compound  space group  method  density of states within about 0.2 eV of the Fermi energy [states/eV per atom]  polarization-averaged intraband plasma energy [eV]  ρ0λ averaged over transport directions [10⁻¹⁶ Ω m²]
orthorhombic Hf₂NbCN₂  Imm2  DFT-PBE  0.320  6.453  9.409